Calculated properties

formula  space group  case  method  effective mass of electrons [m_e]
BaFCl  P4/nmm, No. 129  -  DFT (PBEsol)  0.54
Tl2PdF3Br  Amm2, No. 38  +6.75% shear strain between [001] and [100]  AM05  0.94